Calculated properties

DFT-HSE06 predicts that Bi3SbTe6 (R-3m) has a theoretical least direct gap of 0.71 eV.
DFT-r2SCAN gives Ti3FeS6 (P-31c, No. 163) a density of 3.61 g/cm³, an energy above competing phases of 52 meV/atom, a cohesive energy of 4.99 eV/atom and a states at Fermi level of 0.12 per eV per atom.